We ran DFT (r2SCAN) on niobium at the tellurium position (Nb_Te) in Ba2CuTeO6 (I4/mmm) (sublattice concentration 1/4) and found that its substitution energy is -5.17 eV. When carbon at the boron position (C_B) in Cr23C6-type Fe23B6 (Fm-3m) (sublattice concentration 1/6) is calculated with DFT (PBEsol), the substitution energy is 0.80 eV. We ran r²SCAN+D3(BJ)-ATM on sulfur at the selenium position (S_Se) in Cd2SeTe (Pmc21) (sublattice concentration 1/8) (remark: doubtful: it includes the strain energy of another functional's geometry) and found that its substitution energy is -0.15 eV. When rhodium at the rhenium position (Rh_Re) in ReSTe (F-43m) (sublattice concentration 1/16) is calculated with SevenNet-0 (machine-learned potential) (remark: doubtful), the substitution energy is 0.12 eV. We ran DFT (r2SCAN) on magnesium at the niobium position (Mg_Nb) in Nb4O5 (P42/nmc) (sublattice concentration 1/16) and found that its substitution energy is 0.25 eV. When Cu substituting for Ir (site 1 of 2) in NbWIr3Co3 (Amm2) (1 in 12) is calculated with MACE-MPA-0 (machine-learned potential), the substitution energy is 1.02 eV. When platinum at the gold position (Pt_Au) in CaAu4Cd2 (I4/mmm) (sublattice concentration 1/16) is calculated with DFT (r2SCAN), the substitution energy is -0.12 eV. When bismuth at the yttrium position (Bi_Y) (next to 6 Se) in Y4Se3S (Pm-3m) (sublattice concentration 1/16) is calculated with PET-MAD-S 1.6 (machine-learned potential), the substitution energy is 3.98 eV. When Cu substituting for Rh in MnRhP (P31m) (1 in 9) is calculated with SevenNet-l3i5 (machine-learned potential), the substitution energy is 0.75 eV. We ran BEEF-vdW on arsenic at the platinum position (As_Pt) in Cu3Au-type PtCu3 (sublattice concentration 1/8) (remark: doubtful: it includes the strain energy of another functional's geometry) and found that its substitution energy is 0.48 eV. When Sr substituting for Ca in CaYCuSTe2 (Cmcm) (1 in 6) is calculated with DFT (PBEsol), the substitution energy is -0.30 eV. We ran hybrid DFT (HSE06) on vanadium at the germanium position in orthorhombic CaGeO3 perovskite (sublattice concentration 1/8) and found that its substitution energy is -3.04 eV. We ran SevenNet-0 (machine-learned potential) on lithium at the sodium position (Li_Na) in NaLaTl2I6 (R3) (sublattice concentration 1/4) and found that its substitution energy is 0.31 eV. When rhenium at the ruthenium position (Re_Ru) in CsCl-type RuAl (sublattice concentration 1/16) is calculated with r²SCAN+SOC, the substitution energy is 1.34 eV. We ran PET-OMat-S (machine-learned potential) on Al substituting for Ga in Ca2IrGaO6 (C2/m) (1 in 4) and found that its substitution energy is -3.12 eV. We ran hybrid DFT (HSE06) on La substituting for Ba in Ba2Cu6P3 (P-62m) (1 in 6) and found that its substitution energy is -0.13 eV. We ran r²SCAN+SOC on B substituting for Si in Cu2CdSiSe4 (Pmn21) (1 in 4) (remark: doubtful: it includes the strain energy of another functional's geometry) and found that its substitution energy is 1.21 eV. We ran DFT (PBEsol) on silver at the zinc position (Ag_Zn) (next to 3 In and 6 Sc) in ScZnIn (P31m) (sublattice concentration 1/9) and found that its substitution energy is -0.03 eV. When lead at the magnesium position (Pb_Mg) (12-fold site) in Mg2Ge (P4/nmm) (sublattice concentration 1/16) is calculated with hybrid DFT (HSE06), the substitution energy is 1.29 eV. We ran MACE-MPA-0 (machine-learned potential) on oxygen at the nitrogen position (O_N) in Ca2N (R-3m) (sublattice concentration 1/16) and found that its substitution energy is -3.67 eV. When tin at the antimony position (Sn_Sb) in In4PAsSb2 (P-4m2) (sublattice concentration 1/8) is calculated with DFT (PBEsol), the substitution energy is 0.63 eV. When S substituting for Se (next to 2 Hf and 1 Te) in a sheet of HfTeSe4 (1 in 24) is calculated with PET-OMAD-S (machine-learned potential), the substitution energy is -0.29 eV. We ran DFT (LDA) on tin at the aluminum position (Sn_Al) in L12 TiAl3 (Pm-3m) (sublattice concentration 1/24) (remark: doubtful: it includes the strain energy of another functional's geometry) and found that its substitution energy is 1.13 eV. We ran hybrid DFT (HSE06) on copper at the gold position (Cu_Au) in PdAuSn (I4mm) (sublattice concentration 1/9) and found that its substitution energy is 0.03 eV. When indium at the zinc position (In_Zn) in YPdZn (P31m) (sublattice concentration 1/9) is calculated with hybrid DFT (HSE06), the substitution energy is -0.37 eV. When boron at the carbon position (B_C) (next to 6 Ti) in Ti2Mo2C3 (R-3m) (sublattice concentration 1/12) is calculated with DFT (PBEsol), the substitution energy is 1.21 eV. We ran DFT (PBEsol) on cadmium at the zinc position (Cd_Zn) (site 2 of 3) in Hg5Zn3Te8 (P1) (sublattice concentration 1/6) and found that its substitution energy is -0.01 eV. We ran r²SCAN+D3(BJ)-ATM on Ti substituting for Mo in wolframite-type MgMoO4 (P2/c) (1 in 4) and found that its substitution energy is 1.30 eV. We ran DFT (PBEsol) on oxygen at the nitrogen position (O_N) (site 2 of 2) in MgSc3N (P1) (sublattice concentration 1/6) and found that its substitution energy is -2.12 eV. We ran DFT (LDA) on vanadium at the zirconium position in ZrPdAg (P4/nmm) (sublattice concentration 1/8) (remark: doubtful: it includes the strain energy of another functional's geometry) and found that its substitution energy is 1.13 eV. When mercury at the gallium position (Hg_Ga) (12-fold site) in Ca3Zn2Ga9 (C2/m) (sublattice concentration 1/18) is calculated with PET-OMat-S (machine-learned potential), the substitution energy is 0.06 eV. We ran N12 on Zn substituting for Al (next to 4 Sb) in GaAl2PSb2 (P3m1) (1 in 18) (remark: doubtful: it includes the strain energy of another functional's geometry) and found that its substitution energy is 0.31 eV.